Computed values

## RuNi in Pmmn
DFT (PBEsol) results
density of states within about 0.2 eV of the Fermi level: 1.081 states/eV per atom
mean Fermi velocity: 3.424 10⁵ m/s
Drude plasma energy (mean over directions): 6.046 eV
resistivity times mean free path, ρλ (mean over directions): 5.811 10⁻¹⁶ Ω m²

## orthorhombic La2Ga3Ge in Pmm2
SOGGA11 results
density of states within about 0.2 eV of the Fermi level: 0.380 states/eV per atom

## FeB-type hafnium monosilicide
DFT (r2SCAN) results
density of states within about 0.2 eV of the Fermi level: 0.205 states/eV per atom
shear modulus (Hill average): 103.1 GPa
Young's modulus (Hill average): 255.3 GPa
Poisson's ratio (Hill average): 0.238
longitudinal speed of sound in a polycrystal: 5.434 km/s
transverse speed of sound in a polycrystal: 3.186 km/s

## orthorhombic Sr2BiSb2 in Immm, keeping the Ba2BiSb2 lattice
hybrid DFT (HSE06) results
density of states within about 0.2 eV of the Fermi level: 0.356 states/eV per atom

## NdCuP2 in I-4m2
hybrid DFT (HSE06) results
density of states within about 0.2 eV of the Fermi level: 0.175 states/eV per atom
spin polarisation near the Fermi level: 12.87 %
largest spin moment on one atom: 3.011 μB

## trigonal Pt3Pd2Cu in P-3m1
DFT (r2SCAN) results
density of states within about 0.2 eV of the Fermi level: 1.468 states/eV per atom
Drude plasma energy (mean over directions): 6.675 eV
Drude plasma energy (in the basal plane): 7.343 eV
Drude plasma energy (along c): 5.081 eV
resistivity times mean free path, ρλ (mean over directions): 5.568 10⁻¹⁶ Ω m²
resistivity times mean free path, ρλ (in the basal plane): 4.706 10⁻¹⁶ Ω m²

## rhombohedral Sb4Te3 in R-3m, at 1.5 GPa
r2SCAN+D3(BJ) results
density of states within about 0.2 eV of the Fermi level: 0.083 states/eV per atom

## hexagonal VWPt6 in P-6m2
mBEEF results
density of states within about 0.2 eV of the Fermi level: 0.583 states/eV per atom

## cubic cadmium(II) selenide (CdSe) in Fm-3m
DFT (PBEsol) results
density of states within about 0.2 eV of the Fermi level: 0.318 states/eV per atom
mean Fermi velocity: 4.262 10⁵ m/s
shear modulus (Hill average): 30.24 GPa
Young's modulus (Hill average): 79.53 GPa
elastic constant C11: 124.4 GPa
elastic constant C12: 45.30 GPa
measured: CdSe (P63mc): shear modulus 15.3 GPa, Young's modulus 50 GPa

## CaCu4In in F-43m, -0.75% uniaxial strain along [001]
DFT (PBEsol) results
density of states within about 0.2 eV of the Fermi level: 0.477 states/eV per atom
energy relative to the unstrained cell: 0.285 meV/atom
uniaxial stress, positive in tension: -0.773 GPa

## orthorhombic MoPt2 in Immm
OFR2 results
density of states within about 0.2 eV of the Fermi level: 0.621 states/eV per atom
mean Fermi velocity: 5.249 10⁵ m/s

## hexagonal Mg3Sc3Rh2 in P-62m
DFT (PBEsol) results
density of states within about 0.2 eV of the Fermi level: 0.681 states/eV per atom
shear modulus (Hill average): 29.87 GPa
Young's modulus (Hill average): 80.00 GPa
elastic constant C11: 123.0 GPa
elastic constant C12: 71.50 GPa
elastic constant C13: 57.32 GPa

## trigonal RbLiHgF6 in P312
DFT-LDA results
density of states within about 0.2 eV of the Fermi level: 1.090 states/eV per atom

## tetragonal ordered Hf0.5Zr1.5Zn in P4mm
AM05 results
density of states within about 0.2 eV of the Fermi level: 1.007 states/eV per atom

## orthorhombic Fe3PtB2 in Fmm2
DFT (PBEsol) results
density of states within about 0.2 eV of the Fermi level: 0.599 states/eV per atom
spin polarisation near the Fermi level: -18.84 %
shear modulus (Hill average): 89.82 GPa
Young's modulus (Hill average): 241.9 GPa
largest spin moment on one atom: 2.112 μB
Poisson's ratio (Hill average): 0.346

## tetragonal LaGa3Al in I4mm
AM05+SOC results
density of states within about 0.2 eV of the Fermi level: 0.377 states/eV per atom